crystal	system	method	remark	trap energy ET − Ev in InAs band-edge reference, vertical transition -2 → -3 [eV]	energy gained by relaxing the defect in charge state -3 from the geometry of charge state -2 [eV]	trap energy ET − Ev in InAs band-edge reference, vertical transition -3 → -2 [eV]	energy gained by relaxing the defect in charge state -2 from the geometry of charge state -3 [eV]	configuration coordinate displacement ΔQ for the -2/-3 transition [amu^½ Å]
vacant In site near the interface of HfO₂ with In-terminated InAs(001)	3.5 Å into the InAs from interface 2, the lower cation-terminated (001) face of InAs against HfO2, at a site bonded to 4 As	HSE	one site in one model; one charge is only metastable; a nearby site is lower; a lower state of another sort isn't counted; this method missed its lab check; includes rebonding	1.27	0.77	0.05	0.45	10.7